Computed values

At the r2SCAN meta-GGA level, Al₄Mn₅CdAs₄Se₆ (R3m, rhombohedral) shows a density ρ of 4.33 g/cm^3, a decomposition energy ΔEd (compound minus competing phases) of 21 meV per atom and a cohesive energy of 3.69 eV atom⁻¹.

According to r2SCAN meta-GGA, Ga₂BaNa₂O₂N₂ (P4₂/m, tetragonal) has a density ρ of 5.02 g/cm^3, a decomposition energy ΔEd (compound minus competing phases) of 30 meV per atom and a cohesive energy of 4.12 eV atom⁻¹.

At the r2SCAN meta-GGA level, Ba2C6F3 (P-3m1) shows a density ρ of 4.72 g/cm^3, a decomposition energy ΔEd (compound minus competing phases) of 9 meV per atom, a cohesive energy of 6.51 eV atom⁻¹ and a density of states at the Fermi energy of 0.16 per eV per atom.

At the r2SCAN meta-GGA level, TiMg₃O₃N (P4/mmm, tetragonal) shows a density ρ of 4.03 g/cm^3, a decomposition energy ΔEd (compound minus competing phases) of 106 meV per atom, a cohesive energy of 5.50 eV atom⁻¹ and a density of states at the Fermi energy of 0.15 per eV per atom.

According to r2SCAN meta-GGA, ZrVGe (I4/mmm) has a density ρ of 6.94 g/cm^3, a decomposition energy ΔEd (compound minus competing phases) of -87 meV per atom, a cohesive energy of 5.50 eV atom⁻¹ and a density of states at the Fermi energy of 0.34 per eV per atom.

At the r2SCAN meta-GGA level, Sn₄TiHf₃O₁₂ (R3̄, rhombohedral) shows a density ρ of 5.93 g/cm^3, a decomposition energy ΔEd (compound minus competing phases) of 99 meV per atom and a cohesive energy of 6.22 eV atom⁻¹.

According to r2SCAN meta-GGA, Li5V2Fe4C2F5 (P4/nmm) has a density ρ of 4.80 g/cm^3, a decomposition energy ΔEd (compound minus competing phases) of 37 meV per atom, a cohesive energy of 4.94 eV atom⁻¹ and a density of states at the Fermi energy of 0.27 per eV per atom.

At the r2SCAN+rVV10 level, NaBC (P6₃/mmc, hexagonal) shows a density ρ of 2.70 g/cm^3, a decomposition energy ΔEd (compound minus competing phases) of 12 meV per atom and a cohesive energy of 5.17 eV atom⁻¹.

According to r2SCAN+rVV10, K2HgSnTe4 (I-42m) has a density ρ of 5.58 g/cm^3, a decomposition energy ΔEd (compound minus competing phases) of -24 meV per atom and a cohesive energy of 2.70 eV atom⁻¹.

At the r2SCAN+rVV10 level, Cd2SbAs (P21/c) shows a density ρ of 6.69 g/cm^3, a decomposition energy ΔEd (compound minus competing phases) of 17 meV per atom and a cohesive energy of 2.23 eV atom⁻¹.

At the r2SCAN meta-GGA level, lutetium(III) oxide (Pbcn, orthorhombic) shows a density ρ of 10.05 g/cm^3, a decomposition energy ΔEd (compound minus competing phases) of 63 meV per atom and a cohesive energy of 7.23 eV atom⁻¹. As measured, Lu2O3 (Ia-3) has a density of 9.4 g/cm³ (powder).

According to r2SCAN+rVV10, NdAlO3 (R-3c) has a density ρ of 6.92 g/cm^3 and a decomposition energy ΔEd (compound minus competing phases) of -107 meV per atom. When it is measured, the density is 6.89 g/cm³ (perovskite, from unit-cell volume).

According to r2SCAN meta-GGA, Mo2B (I4/m) has a density ρ of 9.23 g/cm^3, a decomposition energy ΔEd (compound minus competing phases) of 16 meV per atom, a cohesive energy of 6.13 eV atom⁻¹ and a density of states at the Fermi energy of 0.66 per eV per atom. Experiment gives Mo2B (CuAl2 type, I4/mcm) a density of 9.31 g/cm³ (X-ray density).

At the r2SCAN+rVV10 level, PtNiS₂Br₂ (P3̄m1, trigonal) shows a density ρ of 6.30 g/cm^3, a decomposition energy ΔEd (compound minus competing phases) of 7 meV per atom and a cohesive energy of 3.92 eV atom⁻¹.

According to r2SCAN+rVV10, Sc₃P₂Te (P3̄m1, trigonal) has a density ρ of 4.35 g/cm^3, a decomposition energy ΔEd (compound minus competing phases) of 24 meV per atom, a cohesive energy of 5.36 eV atom⁻¹ and a density of states at the Fermi energy of 0.25 per eV per atom.

According to r2SCAN+rVV10, Ga₅SbTe₂ (I4̄2m, tetragonal) has a density ρ of 5.36 g/cm^3 and a cohesive energy of 3.08 eV atom⁻¹.